We ran r2SCAN+rVV10 on free-standing monolayer 1T-PtSe$_{2}$ with one Pt vacancy and one adsorbed Re atom (adsorption site on approach from below) (remark: this method missed its lab check) and found that its height above the mid-plane of the sheet is 0.32 Å.

We ran r2SCAN+rVV10 on atomic nitrogen (one atom) on freestanding 1L 1H-WS$_{2}$ with one vacancy in the top S sublayer (at the maximum of the minimum-energy path through the sheet) (remark: a lower path may be missing) and found that its height above the sheet's mid-plane is -1.96 Å, its net Bader charge of nitrogen is -1.12 e, its magnetic moment of N inside the projector-augmented-wave sphere is 0.12 Bohr magnetons, its distance d(N–S) from the guest N to the sheet's closest S is 1.58 Å, its distance d(N–W) from the guest N to the sheet's closest W is 2.15 Å and its maximum displacement magnitude u$_{max}$ among sheet atoms is 0.85 Å.